Simulation summary

## ZrMnGe (space group Pnma)
DFT-r2SCAN results
mean atomic volume: 17 Å³/atom

## Al1 C2 Hf4 In3 (space group P6̄m2, hexagonal)
r2SCAN+rVV10 results
mass per unit volume: 9.83 g/cm^3
E_hull (compound itself excluded from the hull): 115 meV/atom
E_coh: 5.97 eV per atom
total density of states (TDOS) at E_F: 0.44 per eV per atom

## strontium hexaaluminate (SrAl₁₂O₁₉)
DFT-r2SCAN results
E_f: -3.3 eV per atom

## As3 Ge1 K1 Si2 (space group C2/m, monoclinic)
r2SCAN+rVV10 results
magnetic moment per atom: 0.0 Bohr magnetons per atom

## Al1 O3 Ti6 (space group P6₃/mmc, hexagonal), (0001) slab, different surface termination
DFT-PBEsol results
γ_surf: 2.6 J m⁻²

## Mg63Zn8GeN48 (space group P3)
DFT-r2SCAN results
mean atomic volume: 12 Å³/atom

## Cu1 La2 Te1 (space group R3̄m, rhombohedral)
DFT-r2SCAN results
mass per unit volume: 6.19 g/cm^3
E_hull (compound itself excluded from the hull): 127 meV/atom
E_coh: 4.38 eV per atom
total density of states (TDOS) at E_F: 1.00 per eV per atom

## MgVS2 (space group R-3m)
r2SCAN+rVV10 results
largest atomic magnetic moment: 2.37 μ_B
magnetic polarization J: 0.00 T
energy gain of the FM state over the most stable alternative spin configuration: -117 meV per magnetic atom

## Cu1 Mg2 Pd1 (space group Fm3̄m, cubic)
DFT-r2SCAN results
shear modulus: 36 GPa
Young modulus: 95 GPa

## Cl2 Cs1 F3 Si1 (space group C2, monoclinic)
r2SCAN+rVV10 results
mass per unit volume: 3.14 g/cm^3
E_coh: 4.30 eV per atom

## Hf5Au10Zn3In2 (space group I4/mmm)
DFT-r2SCAN results
bulk modulus K: 150 GPa

## Ge1 Na1 Zn1 (space group P4/nmm, tetragonal), (001) slab
DFT-r2SCAN results
adsorption energy of intact H₂O (r²SCAN): -0.50 eV

## Fe6CoGe (space group P4/mmm)
DFT-r2SCAN results
bulk modulus K: 165 GPa

## K3TlTiO2F4 (space group Cm)
DD-r2SCANH with spin-orbit coupling results
offset of the lowest direct gap above the band gap computed with DD-r²SCANH: 0.15 eV

## Ca1 Cu1 P1 (space group P6₃/mmc, hexagonal), (101̄3) slab
r2SCAN+rVV10 results
γ_surf: 1.3 J m⁻²

## orthorhombic LaYO3 (space group Pnma), (010) surface
DFT-r2SCAN results
ionization energy: 5.4 eV

## Al1 Fe1 Ni6 (space group P4/mmm, tetragonal)
DFT-r2SCAN results
bulk modulus K: 206 GPa

## Al2 Ni3 (space group I4/mmm, tetragonal), (110) slab
RPBE results
DFT (RPBE) adsorption energy for H*: -0.38 eV
*OH adsorption energy ΔE from RPBE: -0.30 eV
RPBE adsorption energy difference ΔE_H − ΔE_OH: -0.08 eV

## Cs2 Ni3 Pd1 Te4 (space group C222, orthorhombic)
DFT-r2SCAN results
E_f: -0.5 eV per atom

## Zn17Ti15N32 (space group P1)
DFT-r2SCAN results
shear modulus: 52 GPa
Young modulus: 142 GPa

## Be4 Se5 Zn1 (space group C2, monoclinic)
DFT-r2SCAN results
high-frequency dielectric constant ε_∞ (r2SCAN): 5.75

## Br1 Ca2 F5 Th1 (space group R3̄m, rhombohedral)
r2SCAN+rVV10 results
mass per unit volume: 5.35 g/cm^3
E_hull (compound itself excluded from the hull): 106 meV/atom
E_coh: 5.52 eV per atom

## Cu2 Ni10 Y5 (space group Imm2, orthorhombic)
DFT-PBEsol results
shear modulus: 48 GPa
Young modulus: 128 GPa

## Al4 Ba1 Cu9 (space group R3̄m, rhombohedral)
DFT-r2SCAN results
E_f: -0.2 eV per atom

## Cs24Sn7Sb2Te23 (space group P1), (010) surface
DFT-r2SCAN results
γ_surf: 0.2 J m⁻²

## Cs3ICl2 (space group P4/mmm)
evGW0 from r2SCAN results
minimum direct band gap (evGW0): 6.86 eV

## TmCuO2 (space group P63/mmc)
DFT-HSE06 results
remark: 4f levels left out
calculated smallest valence-to-conduction band separation at the same k-point: 4.10 eV
calculated band gap in the presence of spin-orbit coupling: 3.97 eV

## Ta2Os5Ga2 (space group Cmcm), (191) surface
DFT-r2SCAN results
E_vac − E_F: 4.8 eV

## rubidium ditungstate (Rb₂W₂O₇) (space group P1̄, triclinic)
DFT-r2SCAN results
mass per unit volume: 5.58 g/cm^3
E_hull (compound itself excluded from the hull): 19 meV/atom
E_coh: 5.75 eV per atom

## As3 Bi1 O6 (space group R3̄m, rhombohedral)
DFT-HSE06 results
magnetic moment per atom: 0.0 Bohr magnetons per atom

## Dy6OsO12 (space group R-3)
r2SCAN+rVV10 results
mass per unit volume: 8.90 g/cm^3
E_hull (compound itself excluded from the hull): -27 meV/atom

## MnHg8P14S (space group Cm)
r2SCAN+rVV10 results
mass per unit volume: 6.79 g/cm^3
E_hull (compound itself excluded from the hull): 135 meV/atom
E_coh: 2.55 eV per atom
total density of states (TDOS) at E_F: 0.08 per eV per atom